Computed values

an O vacancy near the (11-20)-oriented 4H-SiC/SiO2 interface (3.0 Å from interface 2 in a-SiO2, coordinated by 2 Si) was studied in HISS (remark: one site in one model; shallow levels aren't counted), where its stable charge state at the VBM of 4H-SiC equals 2 e and its stable defect charge in the n-type limit (EF = E_CBM) of 4H-SiC equals 0.00 e.